Computed values

According to DFT (r2SCAN), the Zr-Co-Ni compound Zr$_{4}$CoNi [Cmme, #67] has a theoretical VBM–CBM gap of 0.00 eV.
According to hybrid DFT (HSE06), the Ir-Rh-Al compound IrRh$_{4}$Al$_{5}$ [P4/mmm, #123] has a theoretical VBM–CBM gap of 0.00 eV.
According to hybrid DFT (HSE06), a (110)-oriented surface of Pd-Cu-In compound Pd$_{3}$CuIn$_{2}$ [P4/mmm, #123] (film thickness 6.9 Å) has a theoretical VBM–CBM gap of 0.00 eV.
At the r2SCAN+D3(BJ) level, a sheet of TiHfTaSe6 [Cm] (1 layer) shows a theoretical VBM–CBM gap of 0.00 eV.
At the hybrid DFT (HSE06) level, a (100)-oriented surface of LaRh$_{2}$P$_{2}$ (lanthanum rhodium phosphide) [P4/nmm, #129] (film thickness 6.2 Å) shows a theoretical VBM–CBM gap of 0.00 eV.
At the DFT-PBEsol level, the (110) surface of WIr2Al [P4/mmm] (6.0 Å film) shows a theoretical VBM–CBM gap of 0.00 eV.
According to PBEsol+DMFT, LaRu2SiAs [I4mm] has a theoretical VBM–CBM gap of 0.00 eV.
At the HISS level, a (110)-oriented surface of Sc-Hf-Co compound ScHfCo$_{2}$ [P4/mmm, #123] (film thickness 4.4 Å) shows a theoretical VBM–CBM gap of 0.00 eV.
According to DFT (LDA), a (010)-oriented In$_{4}$AlP$_{2}$As$_{3}$ surface [Cm, #8] (film thickness 4.2 Å) has a theoretical VBM–CBM gap of 1.72 eV.
At the HISS level, a film with its surfaces parallel to the (11-20) planes of Rh-Co-Pt compound RhCo$_{3}$Pt (roughly 8 Å in thickness, outermost Rh sites occupied by Ir) shows a theoretical VBM–CBM gap of 0.00 eV.
At the HSEsol level, Na$_{3}$LiB$_{4}$C$_{4}$ [P-6m2, #187] shows a theoretical VBM–CBM gap of 0.51 eV.
At the DFT-PBEsol level, LaInSe$_{2}$ (lanthanum indium selenide) [R-3m, #166] shows a theoretical VBM–CBM gap of 0.85 eV.